DFT results

dissociative electron attachment to gas-phase ZrCl3(NCO) forming NCO⁻ and ZrCl3 | PBE0-D3(BJ)//ωB97X-D3(BJ) (remark: not checked against measurements) | thermodynamic energy threshold E_thr at 0 K 1.58 eV